an α-In2Se3-type monolayer of In2S3, at +1% biaxial strain, uniform polarization reversal at fixed lattice, starting with the fourfold metal below and sixfold above, s is the path length over all atoms | r2SCAN+rVV10 (remark: not checked against measurements) | electrostatic potential offset of the upper vacuum from the lower vacuum at path coordinate s = 2.17 Å -0.38 V | electrostatic potential offset of the upper vacuum from the lower vacuum at path coordinate s = 2.45 Å 0.00 V
aqueous cleavage of the Si-O bond of SiF2-O in the ring SiF2O(SiH2O)3 (a cluster model of SiO2) by HF2⁻, 3 added explicit waters, c(etchant) = 1 mol/L, along the associative path | PBE0-D3(BJ)/SMD//B3LYP-D4 (remark: this method missed its lab check; the change with temperature is unreliable) | log10 k (Eyring, per bond, k in s⁻¹, 80 °C, 1 M etchant) 6.3
alpha-aluminum oxide, F–vacancy defect pair (F_{O}–V_{Al}), charge -1, spin 1/2, about C1 symmetry, nucleus: O with 3 Al at 1.87 to 1.94 Å, with the most spin | HSE06 | ¹⁷O A-tensor eigenvalue of smallest magnitude 70.0 MHz | oxygen-17 hyperfine interaction tensor eigenvalue with the middle absolute value 70.4 MHz | largest-magnitude principal value of the ¹⁷O hyperfine tensor -300 MHz | A_iso^core(¹⁷O) 103 MHz
amorphous In-Ga-Zn oxide (In:Ga:Zn = 1:3:2), Ga atom (bonded to 4 O; 3.69 Å from the defect) at an O vacancy holding two H (charge +2; as one H on metal and a hydroxyl; the missing O was bonded to 2 In, 1 Ga and 1 Zn; nearest metals Ga at 1.7 Å, In at 2.2 Å, Zn at 2.6 Å, In at 2.7 Å and Ga at 3.7 Å) | LAK on r2SCAN geometries (remark: such values missed their lab check; a learned potential made the glass) | ⁷¹Ga quadrupolar coupling constant C_Q -18.5 MHz
Pca2₁ HfO2 with 6.25% La on cation sites, compensated by vacancies on 1.56% of O sites, (001) growth plane, -1% biaxial strain, disorder represented by a single quasi-random Hf30La2O63 supercell | HSE06 on r2SCAN+rVV10 geometries (remark: not checked against measurements) | calculated bandgap energy (counting any defect levels) 5.08 eV
vitreous HfO2, reaction Hf-O + H2 → Hf-H + H-O of one molecule with one Hf-O bond, one bond chosen for a low-lying TS, d(Hf–O) = 2.35 Å, ∠Hf–O–Hf = 101° and 139° from this bond, 6 O on the attacked Hf, 3 Hf on the leaving O | transition-state theory on r2SCAN+rVV10 (remark: not checked against measurements; a learned potential made the glass; no tunnelling or back reaction) | log₁₀(k0/s⁻¹) at 25 °C, with the zero-point term absorbed into the prefactor k0 13.9 | log₁₀(k0/s⁻¹) at 400 °C, with the zero-point term absorbed into the prefactor k0 13.1 | log₁₀(k0/s⁻¹) at 900 °C, with the zero-point term absorbed into the prefactor k0 12.8
(111) surface of iridium carrying 5.9 Cl per nm² on the terrace, etch step *IrCl3 + *Cl → IrCl4(g) (the Ir is an adatom, and takes Cl from the terrace), in-plane supercell area: 1.02 nm2 | rev-vdW-DF2//r2SCAN+rVV10 (remark: not checked against measurements; the open-shell product is less sure) | overall barrier including desorption (largest rise from any state to a later one) 4.20 eV
t-ZrO2:Y (P42/nmc) with 6.25% Y on the cation sublattice and 1.56% charge-compensating V_O on the O sublattice, fully relaxed Zr30Y2O63 supercell, one special quasi-random structure | r²SCAN (remark: the same calculation in r2SCAN+rVV10 missed its lab check) | mean static k value at fixed strain 46.6 | smallest principal static relative permittivity, strain-clamped 20.6 | intermediate principal low-frequency dielectric constant at constant strain, ionic plus electronic 57.8 | ε_max^S (static, largest principal value) 61.3
amorphous InGaZnO4, In atom (bonded to 6 O; to 5 O without the defect; 3.93 Å from the defect) at interstitial H (charge -1; as H on metal; nearest metals Ga at 1.6 Å, In at 2.1 Å, In at 2.7 Å, Zn at 3.3 Å and In at 3.4 Å) | r²SCAN (remark: such values missed their lab check, which had only other elements; a learned potential made the glass; usually not the lowest form at this charge; the sign means little, as η is near 1) | C_Q (e²qQ/h) of ¹¹⁵In -230 MHz | quadrupole asymmetry parameter η 0.97
wurtzite zinc oxide in P63mc, hexagonal, N–vacancy defect pair (N_{O}–V_{O}), charge -1, atom: Zn with 1 N at 1.91 Å and 2 O at 2.02 Å, 1.8 Å from the defect | PBEsol ΔSCF on r2SCAN geometries (remark: such values missed their lab check, which had only other elements) | Zn 2p binding energy shift with respect to the pristine bulk -0.42 eV
a-InGaZnO (In:Ga:Zn = 1:4:1), O atom (neighbours Ga at 1.81 Å (which has 3 O), Ga at 1.93 Å (5 O), Zn at 2.07 Å (5 O), Ga at 2.28 Å (5 O); 3.01 Å from the defect) at an O vacancy (charge +1; the missing O was bonded to 2 Ga and 1 Zn; nearest metals Ga at 1.8 Å, Ga at 1.9 Å, Zn at 2.2 Å, Zn at 3.6 Å and Zn at 3.7 Å) | r²SCAN (remark: a learned potential made the glass; this form is never the stable one in HSE06) | integrated s spin density within the atom's PAW sphere 0.003 electrons | l = 1 projected spin population in the atom's PAW augmentation sphere 0.049 electrons
isolated neutral Ga–Pt diatomic system, zero of energy at infinitely separated atoms, lowest electronic state obtained | scalar-relativistic PBE0 (remark: not checked against measurements; lacks spin-orbit coupling, which matters here) | interaction energy at a separation of 1.6 Å 7.401 eV | interaction energy at a separation of 1.8 Å -0.097 eV | interaction energy at a separation of 2 Å -2.799 eV
cobalt in P63/mmc, hexagonal, randomly distributed C interstitials, 6.2 defects per 100 lattice sites, initialized ferromagnetically | PBEsol | RMS atomic displacement from lattice sites 0.07 Å | largest principal strain against the perfect crystal at equal volume (in any cell, uncertain by up to 2 points) 0.2 % | mean number of cobalt neighbours around an interstitial 6
wurtzite Ga0.75Sc0.25N containing 4.17 at.% lanthanum relative to total cations, stress-free, Ga34Sc12La2N48 SQS supercell, one configuration, monodomain | r2SCAN+rVV10 (remark: not checked against measurements) | e33 piezoelectric coefficient 1.64 C/m² | e31 piezoelectric coefficient -0.53 C/m² | e15 piezoelectric coefficient -0.34 C/m² | e31,f -1.31 C/m²
V5P3 in P63/mcm, hexagonal | RPBE//rev-vdW-DF2 (remark: not checked against measurements) | formation energy per atom (from solid V and black phosphorus) -0.78 eV/atom
gallium arsenide in F-43m, cubic, substitutional As on the Ga site at the As-core 90° Shockley partial, Burgers vector 1/6⟨112⟩, line along ⟨110⟩, glide plane (111), core structure: glide set, with the double-period reconstruction, one defect per 16.0 Å of line | HSE06 on r2SCAN geometries (remark: the same calculation in r2SCAN missed its lab check in Si) | segregation energy to the dislocation for charge state 0, sign chosen so that positive means attraction 1.21 eV